Simulation summary

Calculations on a free-standing (001) film of 12 cation layers cut from monoclinic (P21/c) HfO2 (bare) with LDA on r²SCAN+rVV10 geometries (remark: not checked against measurements) yield a γ_surf (mean of both faces) of 1.98 J m-2, a total energy relative to the bulk m-phase (P21/c) of 272.0 meV per cation and an unsigned vacuum potential jump ΔV_vac between opposite faces of 0.00 eV.